orthorhombic CrMoO₄ (Cmmm), transition: Curie
functional: r2SCAN+U fit to orders, Monte Carlo
TC from Jij fitted to energies of spin configurations: 209 K

trigonal NiCoTe₂ (P-3m1)
functional: r2SCAN meta-GGA
magnetic moment: 0.00 μB per atom

tetragonal CaIrSn₃ (I4mm)
functional: GGA-PBE
density: 7.57 g/cm³
cohesion energy: 4.13 eV atom⁻¹
DOS(EF): 0.36 per eV per atom

hexagonal SmZn₅ (P6/mmm)
functional: GGA-PBE
density: 7.54 g/cm³
energy relative to competing phases: 2 meV/atom
DOS(EF): 0.36 per eV per atom